formula & space group & case & theory & result \\
\hline
RhMnSe$_{4}$ & P2/m, no. 10 & - & DFT-HSE06 & computed band gap 0.00 eV \\
Fe$_{15}$Si & Pm$\bar{3}$m, no. 221 & neutral missing Fe atom (site 4 of 4), cell size N$_{atoms}$ = 32 & PBEsol+DMFT & largest lasting moment of a d shell in the paramagnet 2.205 μB; largest instantaneous moment of a d shell 2.568 μB \\
GeSi3 & Pm & Bi substituting for Ge (next to 3 Ge and 1 Si), 1 in 8 & DFT-PBEsol & substitution energy 1.37 eV \\
Ta8Ru & I4/mmm & (110) surface, 6.9 Å film & MACE-MPA-0 (machine-learned potential) & surface energy 2.55 J/m2 \\
Zr$_{3}$Au$_{2}$Zn$_{4}$ (001) & C2/m, no. 12 & 7.0 Å slab & PET-OMat-S (machine-learned potential) & surface energy 1.25 J/m2 \\
La$_{2}$Pd$_{3}$InGa$_{4}$ & C222, no. 21 & Al-on-Ga substitution (site 1 of 3), substituted fraction x = 1/12 & DFT-PBEsol & density of states within about 0.4 eV of the Fermi level 0.593 states/eV per atom \\
Ca$_{2}$In$_{2}$S$_{5}$ & P$\bar{3}$m1, no. 164 & 2D sheet, 1-layer slab & rVV10 & cleavage energy 0.33 J/m2 \\
HfZr3Se8 & R-3m & sheet, 2 layers & HSE06+D3 & cleavage energy 0.23 J/m2 \\